Calculated properties

r²SCAN+rVV10 predicts that the band of the Si-O stretch of OH bonded to Si (one mode per cell) at the reacting site after the step O-H* + Hf(NEtMe)4 → O-Hf(NEtMe)3* + HNEtMe on Si(100)-(2×1), with one OH and one H on each dimer, and every OH on the same side of the row (1.2 nm² cell) (remark: the product may have lower forms) has a harmonic frequency ω of 856 1/cm and a harmonic frequency ω of the deuterated analog (D for H) of 857 1/cm.